Computed values

compound & theory & remark & per-path rate constant for adatom hopping on the terrace at 250 °C [s⁻¹] & per-path rate constant for adatom hopping on the terrace at 400 °C [s⁻¹] \\
\hline
isolated Fe adatom at the A-type step (square microfacet) of Pd(111) & transition-state theory on RPBE with PBEsol's prefactor & the same calculation in r2SCAN+rVV10 missed its lab check on barriers; the adatom is metastable, as it's lower once it enters or rearranges the surface; the slab's magnetism may be an artefact; only a scale, as the barrier is under 3 kT & 2.5e+11 & 4.4e+11 \\